When the scission by HF(aq) with H3PO4(aq) of the Si–N bond in the Si(NHSiH3)(NH2)2-NH2 cluster model of SiN_x (3 further explicit waters, etchant at 1 mol/L, its parts already together, associative path) is calculated with PBE0-D3(BJ)/SMD//B3LYP-D4 (remark: this method missed its lab check), the Gibbs free energy of the reactant complex relative to the separated reactants at 25 °C is -30.7 kJ/mol, the ΔG of TS1 for Si-O bond formation at 25 °C with respect to the separate reactants is -2.0 kJ/mol, the relative free energy ΔG of the adduct IM1 at 25 °C (separated reactants taken as zero) is -82.8 kJ/mol, the G(TS2) − G(separated reactants) for the Si–F bond-forming and H-transfer step at 25 °C is -5.1 kJ/mol, the relative Gibbs energy of the adduct INT2 (25 °C, separated reactants as zero) is -85.6 kJ/mol and the ΔG(INT3, adduct) vs. separated reactants at 25 °C is -108.6 kJ/mol. When diffusion of the interstitial C along the coincidence interface of tetragonal MoSi2(110) with N-terminated TiN(111) (matched at 4:9 surface cells, rotated by 0.1°, TiN strained by 0.9% and 0.6%) is calculated with DFT-PBEsol (remark: the same calculation in r2SCAN missed its lab check; an idealized interface; some host atoms leave their sites in the lowest form), the Em along [-111] is 1.97 eV, the migration barrier in the plane, perpendicular to [-111] is 1.97 eV, the migration barrier along the easiest direction, referenced to bulk is 1.57 eV and the migration barrier in the easiest direction minus the bulk's, plus the segregation energy is -1.58 eV. When the (S_C + S_C) complex in diamond (carbon) (in its lowest form at each charge) is calculated with DD-r²SCAN, the relaxation volume (charge state +1, electron reservoir at the VBM) is 15.3 Å³, the relaxation volume of the defect with charge +1, electron chemical potential at the CBM is 16.2 Å³, the minimum dE_f/dε over defect orientations for biaxial tensile strain in the (001) plane, q = +1, EF at the VBM is -966 meV/%, the biaxial strain coefficient of the defect formation energy ((001) plane, tensile positive), highest value over all orientations, charge state +1, Fermi energy at the valence-band edge is -718 meV/%, the strain sensitivity of the defect formation energy under [110] uniaxial tensile stress, signed minimum over orientations (q = +1, Fermi level at VBM) is -670 meV/% and the strain coefficient of the formation energy (tension positive) for uniaxial loading along [110] with free lateral relaxation, most positive over orientations, charge +1, Fermi level at EV is -286 meV/%. We ran r²SCAN molecular dynamics on the recoil ejection of H from the surface of free-OH-terminated a-SiO2, reconstructed, then dosed with HF at 5.5 nm⁻² (kick along the outward normal to the H atom and not to its ligands, which has 1 H-F bond to the surface or its ligands and lies 2.42 Å below the highest atom, 1.45 nm² cell at 0 K) (remark: not checked against measurements; a learned potential made the glass) and found that its residual outward Ek of escaped H (est., E_recoil = 6.378 eV) is 0.16 eV and its residual outward Ek of escaped H (est., E_recoil = 8.752 eV) is 2.61 eV. We ran DFT-r2SCAN on an H atom (neighbours Ga at 1.53 Å (which has 3 O), Ga at 2.10 Å (5 O); nearest O at 2.30 and 2.45 Å) at an O vacancy with one H 3.9 Å away (charge -1; as H on metal; the missing O was bonded to 1 In, 2 Ga and 1 Zn; the metals nearest to the vacant site are Zn at 1.5 Å, Ga at 1.8 Å, Ga at 2.1 Å, Zn at 2.6 Å and In at 3.6 Å) in amorphous 2:3:1 indium-gallium-zinc oxide (remark: such values missed their lab check, which had only other elements; a learned potential made the glass; metals trap two of the electrons, and in HSE06 such forms are almost never as stable as charge +1) and found that its ²H QCC (C_Q) is 0.089 MHz and its electric field gradient asymmetry parameter is 0.23. We ran PBEsol on HSE06 geometries on the (Ge_Al + Li_Al) complex in wurtzite aluminum nitride (charge +1, spin 1, about C1 symmetry, nucleus: Al with 4 N at 1.87 to 1.90 Å, 4.62 Å from the atom with the most spin) (remark: the ground state is unsure; the isotropic part lacks core polarization) and found that its ²⁷Al Fermi contact coupling A_iso is -9.37 MHz and its ²⁷Al anisotropic hyperfine constant b (A∥ = a + 2b) is 0.40 MHz. When one CO molecule in glassy As2Se3 (at one cell's bottleneck, centred 2.23 Å from the nearest atom of the undisturbed glass, closest contact C to Se 3.00 Å, at the transition state) is calculated with r²SCAN+rVV10 (remark: a learned potential made the glass; a lower path may be missing), the maximum guest harmonic frequency in the frozen-host approximation is 2120 cm⁻¹, the 2nd highest harmonic vibrational wavenumber of the guest in the rigid glass is 200 cm⁻¹, the rigid-host harmonic frequency ω of guest mode 3 (in descending order of frequency) is 170 cm⁻¹, the guest harm. vib. freq. (4th highest, glass fixed) is 150 cm⁻¹ and the guest harm. vib. freq. (5th highest, glass fixed) is 120 cm⁻¹. When gaseous GaCl3(py) (name: trichloro(pyridine)gallium) is calculated with binary-encounter-Bethe (BEB) theory on G0W0 levels//ωB97X-D3(BJ) (remark: not checked against measurements), the kiz (Maxwellian, Te = 2 eV) is 5.3e-16 m³/s, the kiz (Maxwellian, Te = 3 eV) is 4.8e-15 m³/s, the kiz (Maxwellian, Te = 5 eV) is 3.3e-14 m³/s and the kiz (Maxwellian, Te = 10 eV) is 1.8e-13 m³/s. We ran harmonic transition-state theory on optB88-vdW//rev-vdW-DF2 on the reaction Hf(N(CH3)2)3(NH)* → Hf(N(CH3)2)2(NH)* + N(CH3)2* on Hf/N-terminated HfN(100) (remark: the same calculation in rev-vdW-DF2 missed its lab check on barriers) and found that its log10 k_fwd (s⁻¹) at 200 °C is 2.3, its log10 k_fwd (s⁻¹) at 300 °C is 4.2, its log10 k_fwd (s⁻¹) at 400 °C is 5.5 and its log10 kb (s⁻¹ per site, unit coverages) at 300 °C is 7.4. When the Cl_O defect in a-In-Ga-Zn-O with a cation ratio of In:Ga:Zn = 1:1:2 (at an O site originally bonded to Zn at 1.93 Å, Zn at 2.01 Å, In at 2.08 Å, Zn at 2.11 Å, Fermi level at the conduction band minimum, against ½Cl2 and ½O2) is calculated with HSE06 (relaxed in HSE06) (remark: a learned potential made the glass; not checked against measurements; one site in one model; includes a lasting rearrangement of the glass), the ΔEf (charge +1) is 1.17 eV. When an ordered monolayer of the thiol C11H24S (R-SH → RS* + H*, R = undecyl, H* on a surface anion) on uncoated wurtzite-phase ZnO (10-10) (4.47 molecules per nm², 3 per cell) is calculated with r²SCAN+rVV10 on rev-vdW-DF2 geometries (remark: not checked against measurements), the monolayer formation energy per molecule from the uncoated substrate and the vapor (negative values favorable) is -2.73 eV. We ran LC-ωPBE-D3(BJ)/SMD//B3LYP-D4 on HF2⁻-mediated Sn–O bond scission in the SnO2 model cluster Sn(OH)3-OSn(OH)3 in water (2 further explicit waters, etchant at 1 mol/L, a path on which the metal first binds the new group) (remark: this method missed its lab check; the metal has fewer neighbors than in many solids, so may react far more easily than its film; the metal may hold too few waters; ωB97M-V's barriers on metals are below measured ones; forms with a further bridge, which can be much lower, were left out) and found that its ΔG‡(25 °C, largest rise from reactants or any earlier minimum) is 56.0 kJ/mol and its log10 of the reaction rate per bond in 1/s from the Eyring equation at 25 °C with 1 M etchant is 3.0. When an O atom (bonded to 4 Zn; 3.46 Å from the defect) at interstitial H (charge -1; as a hydroxyl; nearest metals Zn at 2.5 Å, Zn at 2.6 Å, Zn at 2.6 Å, In at 2.7 Å and In at 2.7 Å) in amorphous indium-zinc oxide (1:2 In:Zn) is calculated with DFT-r2SCAN (remark: not checked against measurements; a learned potential made the glass; it may ionize in a larger cell; metals trap two of the electrons, and in HSE06 such forms are almost never as stable as charge +1; includes a lasting rearrangement of the glass; without the cell's charged background, about 0.2 eV higher per unit of positive charge; with the core hole its sign may differ), the initial-state O 1s core-level binding energy shift relative to the O average in the defect-free film is 0.28 eV and the initial-state O 1s core-level binding energy shift relative to the same atom in the defect-free structure is 0.23 eV. We ran DFT-r2SCAN on purple plague (AuAl2) (Fm-3m, cubic) (fluorite-type structure, in shear on (111) along [11-2], other stresses relaxed) (remark: past the first instability in r2SCAN) and found that its effective elastic constant of the slowest sound wave at shear strain γ = 21% is -2.3 GPa. When the band of the skeletal bend at Ti bonded to three Ir and three N (one mode per cell) at the reacting site after the step Ti(NMe2)4 → Ti(NMe2)3* + NMe2* on clean Ir(111) (1.0 nm² cell) is calculated with r²SCAN+rVV10 (remark: such values missed their lab check in r2SCAN+rVV10; the product may have lower forms), the ω_harm is 329 cm⁻¹ and the vibrational wavenumber in the harmonic approximation with hydrogen exchanged for deuterium is 297 cm⁻¹. We ran RPBE//rev-vdW-DF2 on MoOF4(ads) → MoOF3(ads) + F(ads) on Mo(110) at a Si precoverage of 10.7 nm⁻² (1.12 nm² cell) (remark: it binds differently on the clean surface) and found that its ETS(covered) − ETS(clean), both relative to the gas phase is 1.55 eV.